Calculated properties

With rev-vdW-DF2//r2SCAN+rVV10, we obtain for the reaction O-Si(nPr)(OMe)2* + H2O + H2O → O-Si(nPr)(OH)(OMe)* + MeOH + H2O (co-reactant's ligand exchange; following O-H* + Si(nPr)(OMe)3 → O-Si(nPr)(OMe)2* + MeOH; the grafted Si is bonded to one O of the surface) on α-cristobalite SiO2(101) with 4.9 single Si-OH groups per nm² (slab model with a 1.63 nm² lateral cell) (remark: not checked against measurements) a co-adsorption energy of the two molecules in the initial state, with negative values meaning binding of -1.14 eV, an E(separated products) − E(separated reactants) of 0.06 eV, a reaction energy ΔE, separated reactants → separated products, at the most favorable site found of -0.02 eV, a ΔE_rxn from the separated reactants to the adsorbed products, prior to desorption of -0.90 eV and a total desorption energy of the two gaseous products of 0.96 eV.